First-principles data

NiPtTi2Ge2 in R3m, #160 by GGA-PBEsol => Debye temperature from elastic constants 386.5 K
Ni2CoGe6 in Immm, #71 by MACE-MPA-0 (machine-learned potential) => Debye temperature from elastic constants 310.7 K
Al4Sb3Bi in Pmm2, #25 by PET-MAD-S 1.6 (machine-learned potential) => Debye temperature from elastic constants 252.4 K
Ag3LiC2O6 in P1, #1 by SevenNet-0 (machine-learned potential) => Debye temperature from elastic constants 199.8 K
Si3Ge in P-4m2 by r²SCAN => Debye temperature from elastic constants 551.8 K
Al3InZn in P-1, #2 by MACE-MPA-0 (machine-learned potential) => Debye temperature from elastic constants 208.6 K
GaIn3As2P2 in Amm2, #38 by r²SCAN => Debye temperature from elastic constants 294.9 K
NbTaTe8 in P422, #89 by RPBE => Debye temperature from elastic constants 175.8 K
LaYNb2O8 in P2 by SevenNet-l3i5 (machine-learned potential) => Debye temperature from elastic constants 436.5 K
SnTiSrBaO6 in F-43m, #216 by rigid-ion Morse (force field) => Debye temperature from elastic constants 537.4 K
In4PAs2Sb in Pmm2, #25 by MACE-MPA-0 (machine-learned potential) => Debye temperature from elastic constants 210.3 K
MgZnGeO4 in Imma by rigid-ion Morse (force field) => Debye temperature from elastic constants 625.8 K
AlIn4As2Sb3 in Cm, #8 by PET-MAD-S 1.6 (machine-learned potential) => Debye temperature from elastic constants 219.9 K
Ta2SnCaO7 in Imma, #74 by SevenNet-0 (machine-learned potential) => Debye temperature from elastic constants 468.6 K
GeHf2O6 in C2 by MACE-MPA-0 (machine-learned potential) => Debye temperature from elastic constants 284.2 K
ZnSiS3 in Cc by GGA-PBEsol => Debye temperature from elastic constants 343.0 K